According to r2SCAN, InAuPd2 (P4/mmm, #123) has a modulus of elasticity in shear of 56 GPa and an elastic modulus (E) of 150 GPa.
According to r2SCAN, W3TaHf2 (0001) (P-3m1, #164) has a surface energy of 2.5 J m-2.